Calculated properties

Formula  Space group  System  Functional  Remark  Result
ordered FeCo2Si0.25Ge0.75  Pm-3m  -  MS2  -  electronic DOS in a window of about ±0.4 eV centered on the Fermi energy 0.614 states/eV per atom; spin polarisation near the Fermi level -45.78 %; highest spin magnetic moment among all atomic sites 2.955 μ_B
Au3Ag  Pmm2  neutral Au-on-Ag antisite, 32-atom cell  DFT (LDA)  -  electronic DOS in a window of about ±0.4 eV centered on the Fermi energy 0.283 states/eV per atom
Sc5Ge3  P63/mcm  W_Sc center (8-fold site), 1 of 20 replaced  SOGGA11  -  electronic DOS in a window of about ±0.4 eV centered on the Fermi energy 0.683 states/eV per atom
AuBiOS  Cmme  -  OFR2  -  electronic DOS in a window of about ±0.4 eV centered on the Fermi energy 0.046 states/eV per atom
MgPd2Cu  P4/mmm  Co_Pd center, 1 of 16 replaced  DFT (r2SCAN)  -  electronic DOS in a window of about ±0.4 eV centered on the Fermi energy 0.310 states/eV per atom; spin polarisation near the Fermi level -8.24 %; net spin magnetic moment per cell 1.95 μ_B; highest spin magnetic moment among all atomic sites 1.953 μ_B
B2 PdCu  Pm-3m  Pt substituting for Pd, 1 in 16  DFT (r2SCAN)  -  electronic DOS in a window of about ±0.4 eV centered on the Fermi energy 1.034 states/eV per atom
TiRhP  P31m  As substituting for P (next to 6 Rh and 3 Ti), 1 in 9  hybrid DFT (HSE06)  -  electronic DOS in a window of about ±0.4 eV centered on the Fermi energy 0.385 states/eV per atom
Mg2Pt  I4/mcm  Tl substituting for Mg, 1 in 16  DFT (r2SCAN)  -  electronic DOS in a window of about ±0.4 eV centered on the Fermi energy 0.303 states/eV per atom
Ti4CuAl5  P3m1  neutral Al vacancy (site 4 of 5), 40-atom cell  DFT (PBEsol)  -  electronic DOS in a window of about ±0.4 eV centered on the Fermi energy 0.825 states/eV per atom
Y3CuAl3Ge2  P31m  -  vdW-DF3-opt2  -  electronic DOS in a window of about ±0.4 eV centered on the Fermi energy 0.420 states/eV per atom
Sr2CaAl9  R-3m  -  MS-B86bl  -  electronic DOS in a window of about ±0.4 eV centered on the Fermi energy 0.392 states/eV per atom
ZrNbSb  I4/mmm  neutral V_Sb center, simulation box of 30 atoms  hybrid DFT (HSE06)  -  electronic DOS in a window of about ±0.4 eV centered on the Fermi energy 0.473 states/eV per atom
2H-tantalum(IV) selenide  P63/mmc  La_Ta center, 1 of 8 replaced  DFT (r2SCAN)  doubtful: the cells may differ in a second way, such as a distortion that only some of them made, so their differences needn't come from the stated change  electronic DOS in a window of about ±0.4 eV centered on the Fermi energy 0.449 states/eV per atom
Mn3GeC  I4/mcm  -  BEEF-vdW  -  electronic DOS in a window of about ±0.4 eV centered on the Fermi energy 0.933 states/eV per atom; spin polarisation near the Fermi level -9.90 %; highest spin magnetic moment among all atomic sites 1.744 μ_B
NbV2Mo3Si2  C2  -  TASK  -  electronic DOS in a window of about ±0.4 eV centered on the Fermi energy 0.432 states/eV per atom
Zr6N6Te2S  P-31m  -  DFT (LDA)  -  electronic DOS in a window of about ±0.4 eV centered on the Fermi energy 0.084 states/eV per atom
Pd7In3  C2/m  neutral Pd_In center (next to 12 Pd), simulation box of 30 atoms  hybrid DFT (HSE06)  -  electronic DOS in a window of about ±0.4 eV centered on the Fermi energy 0.283 states/eV per atom
Mg7PbGe4  Imm2  middle dopant pair  r²SCAN-L  doubtful  electronic DOS in a window of about ±0.4 eV centered on the Fermi energy 0.273 states/eV per atom
TiPd2Zn  I4/mmm  Cd_Zn center, with 20% cadmium  vdW-DF-C09  doubtful: the average over energy may be far from the value at the Fermi level itself, and can even change the other way  electronic DOS in a window of about ±0.4 eV centered on the Fermi energy 0.743 states/eV per atom
Mn3Co4Si  I4/mmm  As substituting for Si, 1 in 4  DFT (PBEsol)  -  electronic DOS in a window of about ±0.4 eV centered on the Fermi energy 0.577 states/eV per atom; spin polarisation near the Fermi level 79.06 %; net spin magnetic moment per cell 52.97 μ_B; highest spin magnetic moment among all atomic sites 2.921 μ_B
Rh4InSe8  F-43m  I_Se center (3-fold site), with 12.5% iodine  HSE03  -  electronic DOS in a window of about ±0.4 eV centered on the Fermi energy 0.070 states/eV per atom
LaPdAuSn2  P-1  -  DFT (PBEsol)  -  electronic DOS in a window of about ±0.4 eV centered on the Fermi energy 0.439 states/eV per atom
NaBa3Nb2O9  P-3m1  N_O center (next to 2 Nb), 1 of 18 replaced  DFT (r2SCAN)  -  electronic DOS in a window of about ±0.4 eV centered on the Fermi energy 0.439 states/eV per atom
Ni2Sn3  P63/mmc  -  r²SCAN+SOC  -  electronic DOS in a window of about ±0.4 eV centered on the Fermi energy 0.324 states/eV per atom